First-principles data

(010) σ-Ni<sub>2</sub>P<sub>2</sub>O<sub>7</sub> surface, 14.7 Å thin film
functional: r²SCAN
remark: not the ground state
net spin moment: 0.36 μ_B/atom

Ti5Se4 (I4/m), Fe substituting for Ti (12-fold site), 1 in 15
functional: HSE03
remark: doubtful: the run may have ended in a false, metastable or unconverged electronic or spin state
total spin magnetic moment of the cell: 1.78 μB

(001) KCl<sub>2</sub> surface (C2/m, monoclinic), 8.8 Å thin film
functional: PBEsol
surface formation energy: 0.17 J/m2

Ta7Mo (P-1), neutral Ta-on-Mo antisite, 32-atom cell
functional: HSE12s
density of states within about 0.4 eV of the Fermi energy: 1.030 states/eV per atom

PtAu<sub>2</sub>Zn (P4/mmm, tetragonal), v<sub>Zn</sub>[0] defect, 32-atom cell, chemical potentials of the pure elements
functional: PET-OMat-S (machine-learned potential)
ΔE<sub>f</sub>: 1.31 eV

GeGaSbSe (P3m1, trigonal), 2D sheet, 2-layer-thick film
functional: HSE12
remark: doubtful
electron affinity: 4.02 eV

Sr2SnO4 (Cmce)
functional: r²SCAN
a-axis length: 5.717 Å
b-axis length: 12.54 Å
c-axis length: 5.807 Å

MgPb<sub>3</sub>S<sub>2</sub>Se<sub>2</sub> (R-3m, rhombohedral)
functional: r²SCAN
cell volume per atom: 25.7 Å³ per atom

TaW<sub>2</sub>Mo<sub>2</sub> (R-3m, rhombohedral)
functional: HSE03
density of states within about 0.2 eV of the Fermi energy: 0.370 states/eV per atom

V<sub>6</sub>SnGe (Pm-3, cubic), Va<sub>Sn</sub>[0] defect, 32-atom simulation cell
functional: LDA
density of states within about 0.4 eV of the Fermi energy: 1.445 states/eV per atom

Hf<sub>3</sub>Zr<sub>4</sub>TiN<sub>8</sub> (P3m1, trigonal), C<sub>N</sub> defect (site 2 of 8), 12.5% C-doped
functional: optB86b-vdW
density of states within about 0.4 eV of the Fermi energy: 0.266 states/eV per atom

Sr<sub>2</sub>Zn<sub>3</sub>Ga<sub>4</sub>Ge (P-4m2, tetragonal), Ge<sub>Zn</sub>[0] defect (5-fold site), 30-atom cell, chemical potentials of the pure elements
functional: HSE06
remark: doubtful: it includes the strain energy of another functional's geometry
ΔE<sub>f</sub>: -0.09 eV

AgCuF6 (R-3), (11-20) surface, 7.9 Å film
functional: r²SCAN
surface formation energy: 0.72 J/m2

Ta2Pd4Au3 (C2/m)
functional: PBEsol
density of states within about 0.2 eV of the Fermi energy: 0.324 states/eV per atom
G<sub>VRH</sub>: 81.94 GPa
Hill-averaged Young's modulus: 219.0 GPa
Poisson's ratio (Voigt–Reuss–Hill average): 0.336
longitudinal sound speed in the polycrystalline material: 4.524 km s⁻¹
transverse elastic wave velocity in the polycrystal: 2.247 km s⁻¹

Zn<sub>5</sub>Se<sub>2</sub>Te<sub>3</sub> (Imm2, orthorhombic)
functional: SevenNet-l3i5 (machine-learned potential)
bulk modulus B: 49 GPa

(010)-oriented Bi2HgCaBa surface (Cmc2_1, No. 36), 9.3 Å slab
functional: HISS+SOC
remark: doubtful: it includes the strain energy of another functional's geometry
surface formation energy: 0.45 J/m2